DFT results

bare Cu(111), ordered monolayer of the carboxylic acid C19H38O2 (R-COOH → RCOO* + ½ H2, R = octadecyl), 3.64 molecules per nm², 1 per cell
functional: rev-vdW-DF2
remark: not checked against measurements
monolayer formation energy per molecule from the uncoated substrate and the vapor (negative values favorable): -2.01 eV
grafting energy per unit area from the vapour onto the ungrafted surface (negative = favourable): -7.3 eV/nm²
substrate work function before coating: 5.07 eV

polar o-phase (Pca21) ZrO<sub>2</sub> (001) film with 6 layers of metal ions and vacuum on both sides, P along [001], double-sided H<sub>2</sub>O adsorption (3 per face) with 1 H⁺ removed at P+ and re-adsorbed at P−, all per 27 Å² cell
functional: LDA on r2SCAN+rVV10 geometries
remark: not checked against measurements; rough, as the bare film leaves this phase
H<sub>2</sub>O adsorption energy per cell relative to the bare film (negative = favorable): -10.100 eV

amorphous SiOCN network in which 11% of the atoms are hydrogen (simulation cell Si<sub>40</sub>O<sub>40</sub>N<sub>18</sub>C<sub>10</sub>H<sub>14</sub>), one CH4 molecule, at one cell's bottleneck, in a ring of 8 Si, 1 C, 2 N and 5 O atoms, centred 2.04 Å from the nearest atom of the undisturbed glass, closest contact H to H 1.89 Å
functional: r2SCAN+rVV10
remark: the glass is a bond-switching model
hopping distance for the barrier crossing: 4.9 angstrom
maximum displacement of any glass atom between the initial and final states of the hop: 0.1 angstrom
single-hop migration barrier from the shallower site (coarser settings): 0.77 eV
single-hop migration barrier from the deeper site (coarser settings): 0.80 eV

NH<sub>2</sub>CHCH<sub>2</sub>NH<sub>2</sub> + H channel of gas-phase H<sub>2</sub>NCH<sub>2</sub>CH<sub>2</sub>NH<sub>2</sub> dissociation, parent molecule: ethylenediamine
functional: B2GP-PLYP-D3(BJ)//ωB97X-D3(BJ)
remark: not checked against measurements
energy required to break the bond at T = 0 K: 3.74 eV

the aqueous cleavage of the Si-O bond of Si(OSi(OH)3)F2-OSi(OH)3 (a cluster model of SiO2) by water, 3 further explicit waters, in pure water, associative path
functional: r2SCAN-D4/SMD//B3LYP-D4
remark: this method missed its lab check; the change with temperature is unreliable
common logarithm of the transition-state theory (TST) rate per bond per second in pure water at 80 °C: 7.2
common logarithm of the transition-state theory (TST) rate per bond per second in pure water at 160 °C: 6.5

Lu- and Nb-codoped o-ZrO<sub>2</sub> (Pca2₁), Lu at 12.5% and Nb at 12.5% of the cation sublattice, fully relaxed, one Zr<sub>24</sub>Lu<sub>4</sub>Nb<sub>4</sub>O<sub>64</sub> special quasirandom structure (SQS), single-domain, x_1 along the long axis and x_3 along P, with P referenced to fluorite
functional: DFT-LDA
remark: not checked against measurements
stiffness tensor element c<sub>11</sub>: 380 GPa
stiffness tensor element c<sub>22</sub>: 379 GPa
stiffness tensor element c<sub>33</sub>: 357 GPa
stiffness tensor element c<sub>23</sub>: 128 GPa
stiffness tensor element c<sub>13</sub>: 120 GPa
stiffness tensor element c<sub>12</sub>: 155 GPa

theta-Al<sub>2</sub>O<sub>3</sub> [C2/m], Hf<sub>Al</sub>, ground-state structure at each charge state q
functional: HSE06 hybrid DFT
remark: not checked against measurements
E<sub>f</sub>(strained) − E<sub>f</sub>(unstrained) for q = +1 at E<sub>F</sub> = E<sub>VBM</sub>, hydrostatic ΔV/V<sub>0</sub> = -1.5%: 213 meV
E<sub>f</sub>(strained) − E<sub>f</sub>(unstrained) for q = +1 at E<sub>F</sub> = E<sub>VBM</sub>, hydrostatic ΔV/V<sub>0</sub> = +1.5%: -208 meV
change in defect formation energy at -2% biaxial strain in the (001) plane for charge state +1, with the Fermi level at the VBM: 435 meV
change in defect formation energy at +2% biaxial strain in the (001) plane for charge state +1, with the Fermi level at the VBM: -442 meV
strain-induced shift in formation energy for charge state q = +1 with E<sub>F</sub> at the valence band maximum, uniaxial stress along [100], ε = -1%: 49 meV
strain-induced shift in formation energy for charge state q = +1 with E<sub>F</sub> at the valence band maximum, uniaxial stress along [100], ε = +1%: -51 meV

α-cristobalite SiO<sub>2</sub>(101) surface with 2.4 OSi(CH3)3 and 2.4 OH groups per nm², Cl atom (bonded to C of the surface; accepting an H bond from O) of reacted Cl2 (split into CH3Cl (with CH3 from the slab, with no bond to the surface) and Cl (on Si)), adsorption density 0.61 nm⁻²
functional: r2SCAN on r2SCAN+rVV10 geometries
remark: one of several forms of this termination; other products may be lower
ground-state q<sub>Bader</sub>(Cl): -0.30 e
Q<sub>Bader</sub> of Cl (final state, incl. core-hole charge): 0.26 e
Bader electrons gained by the adsorbate upon core-hole creation (overestimates the charge transfer): 0.44